gas-phase dissociative ionization e⁻ + GeMe3(O2CH) → GeMe2(O2CH)⁺ + CH3 + 2 e⁻ by PBE0-D3(BJ)//ωB97X-D3(BJ) (remark: not checked against measurements) => thermochemical threshold at 0 K 9.44 eV
gas-phase dissociative electron attachment e⁻ + ZnMe(iPr) → ZnMe + iPr⁻ by r²SCAN-D4//ωB97X-D3(BJ) (remark: not checked against measurements) => thermochemical threshold at 0 K 2.83 eV
O⁺ fragment ion production via e⁻ + MoO2H → Mo(O)H + O⁺ + 2e⁻ in the gas phase by CCSD(T)//ωB97X-D3(BJ) (remark: not checked against measurements; a large triples correction) => thermochemical threshold at 0 K 20.07 eV
O⁺ fragment ion production via e⁻ + HOCO → C(OH) + O⁺ + 2e⁻ in the gas phase, parent molecule: hydroxyformyl radical by ωB97M-V//ωB97X-D3(BJ) (remark: not checked against measurements) => thermochemical threshold at 0 K 20.34 eV
O⁺ fragment ion production via e⁻ + RuO2H2 → Ru(O)H2 + O⁺ + 2e⁻ in the gas phase by B2GP-PLYP-D3(BJ)//ωB97X-D3(BJ) (remark: not checked against measurements) => thermochemical threshold at 0 K 19.47 eV
the gas-phase dissociative electron attachment e⁻ + CF3SF5 → SF5 + CF3⁻, parent molecule: trifluoromethylsulfur pentafluoride by B2GP-PLYP-D3(BJ)//ωB97X-D3(BJ) (remark: not checked against measurements) => thermochemical threshold at 0 K 0.97 eV
H⁺ fragment ion production via e⁻ + TiH3 → TiH2 + H⁺ + 2e⁻ in the gas phase by r²SCAN-D4//ωB97X-D3(BJ) (remark: not checked against measurements) => thermochemical threshold at 0 K 16.13 eV
reaction SnF(NH2)2(g) + e⁻ → SnF(NH2)⁺(g) + NH2(g) + 2e⁻ by PBE0-D3(BJ)//ωB97X-D3(BJ) (remark: not checked against measurements) => thermochemical threshold at 0 K 10.15 eV
gas-phase ion-pair formation e⁻ + SbH2Me → SbH2⁻ + CH3⁺ + e⁻ by CCSD(T)//ωB97X-D3(BJ) (remark: not checked against measurements) => thermochemical threshold at 0 K 10.83 eV
gas-phase dissociative ionization e⁻ + MeCHO → CH2CHO⁺ (rearranged) + H + 2 e⁻, parent molecule: acetaldehyde by PBE0-D3(BJ)//ωB97X-D3(BJ) => thermochemical threshold at 0 K 13.07 eV
the gas-phase dissociative electron attachment e⁻ + MoO(NH2) → MoO⁻ + NH2 by ωB97M-V//ωB97X-D3(BJ) (remark: not checked against measurements; a ground state's spin is unsure) => thermochemical threshold at 0 K 2.83 eV
gas-phase dissociative ionization e⁻ + IrCp(CO) → Ir(CO)⁺ + Cp + 2 e⁻ by r²SCAN-D4//ωB97X-D3(BJ) (remark: not checked against measurements; a ground state's spin is unsure) => thermochemical threshold at 0 K 11.95 eV
gas-phase dissociative ionization e⁻ + Nb(O)Me2 → Nb(O)Me + CH3⁺ + 2 e⁻ by PBE0-D3(BJ)//ωB97X-D3(BJ) (remark: not checked against measurements) => thermochemical threshold at 0 K 12.90 eV
gas-phase negative ion formation via e⁻ + AsO2Br → AsOBr + O⁻ by CCSD(T)//ωB97X-D3(BJ) (remark: not checked against measurements) => thermochemical threshold at 0 K 1.56 eV
gas-phase dissociative ionization e⁻ + AlH2Et → AlHEt + H⁺ + 2 e⁻ by PBE0-D3(BJ)//ωB97X-D3(BJ) (remark: not checked against measurements) => thermochemical threshold at 0 K 17.01 eV
gas-phase negative ion formation via e⁻ + SiH2(OSiH3) → SiH(OSiH3) + H⁻ by PBE0-D3(BJ)//ωB97X-D3(BJ) (remark: not checked against measurements) => thermochemical threshold at 0 K 1.93 eV
gas-phase dissociative electron attachment e⁻ + nBuSH → CH3CH2CH2CH2S + H⁻, parent molecule: 1-butanethiol by PBE0-D3(BJ)//ωB97X-D3(BJ) (remark: not checked against measurements) => thermochemical threshold at 0 K 2.96 eV
the gas-phase dissociative ionization e⁻ + Bi(SiH3)3 → Bi(SiH3)2⁺ + SiH3 + 2 e⁻ by PBE0-D3(BJ)//ωB97X-D3(BJ) (remark: not checked against measurements) => thermochemical threshold at 0 K 9.79 eV
dissociative electron attachment to gas-phase RhF(OH) forming OH⁻ and RhF by CCSD(T)//ωB97X-D3(BJ) (remark: not checked against measurements) => thermochemical threshold at 0 K 1.72 eV
gas-phase dissociative ionization e⁻ + n-C4F9 → n-C3F7 + CF2⁺ + 2 e⁻, parent molecule: nonafluorobutyl radical by ωB97M-V//ωB97X-D3(BJ) (remark: not checked against measurements) => thermochemical threshold at 0 K 13.54 eV
the gas-phase ion-pair formation e⁻ + GaCl(NH2) → Ga(NH2)⁺ + Cl⁻ + e⁻ by B2GP-PLYP-D3(BJ)//ωB97X-D3(BJ) (remark: not checked against measurements) => thermochemical threshold at 0 K 7.43 eV
gas-phase dissociative electron attachment e⁻ + Rh(acac)(C2H4) → Rh(acac)⁻ + C2H4, acac: acetylacetonato by PBE0-D3(BJ)//ωB97X-D3(BJ) (remark: not checked against measurements; a ground state's spin is unsure) => thermochemical threshold at 0 K 1.31 eV
gas-phase dissociative electron attachment e⁻ + CrO2HEt → Cr(O)HEt⁻ + O by ωB97M-V//ωB97X-D3(BJ) (remark: not checked against measurements; unsure, as CCSD(T) disagrees; the double hybrid and the other functionals disagree) => thermochemical threshold at 0 K 2.92 eV
gas-phase dissociative electron attachment e⁻ + As(SiMe3)Cl2 → As(SiMe3)Cl⁻ + Cl by ωB97M-V//ωB97X-D3(BJ) (remark: not checked against measurements) => thermochemical threshold at 0 K 1.49 eV
WCl5⁻ formation through loss of neutral SH in DEA to gaseous WCl5(SH) by B2GP-PLYP-D3(BJ)//ωB97X-D3(BJ) (remark: not checked against measurements) => thermochemical threshold at 0 K -1.60 eV
reaction BH(NH2)(g) + e⁻ → BH⁺(g) + NH2(g) + 2e⁻ by ωB97M-V//ωB97X-D3(BJ) (remark: not checked against measurements) => thermochemical threshold at 0 K 14.75 eV
the gas-phase dissociative ionization e⁻ + MoFCl4 → MoFCl3⁺ + Cl + 2 e⁻ by r²SCAN-D4//ωB97X-D3(BJ) (remark: not checked against measurements) => thermochemical threshold at 0 K 11.11 eV
gas-phase ion-pair formation e⁻ + GaMe2Cl → GaMeCl⁺ + CH3⁻ + e⁻ by PBE0-D3(BJ)//ωB97X-D3(BJ) (remark: not checked against measurements) => thermochemical threshold at 0 K 10.16 eV
gas-phase dissociative ionization e⁻ + GaMe(OEt) → Ga(OEt) + CH3⁺ + 2 e⁻ by CCSD(T)//ωB97X-D3(BJ) (remark: not checked against measurements) => thermochemical threshold at 0 K 10.68 eV
dissociative electron attachment to gas-phase HfCl3(O2CH) forming O2CH⁻ and HfCl3 by PBE0-D3(BJ)//ωB97X-D3(BJ) (remark: not checked against measurements) => thermochemical threshold at 0 K 2.08 eV
gas-phase negative ion formation via e⁻ + NFBr → NF + Br⁻ by r²SCAN-D4//ωB97X-D3(BJ) (remark: not checked against measurements) => thermochemical threshold at 0 K -1.71 eV
the gas-phase ion-pair formation e⁻ + RuH2F → RuHF⁺ + H⁻ + e⁻ by PBE0-D3(BJ)//ωB97X-D3(BJ) (remark: not checked against measurements; a species has a lower, rearranged form) => thermochemical threshold at 0 K 10.59 eV